| formula | space group | functional | remark | ΔHf [eV/atom] |
|---|---|---|---|---|
| Cd3ZnS2Se2 | Amm2 | WC | doubtful: it includes the strain energy of another functional's geometry | -0.5 |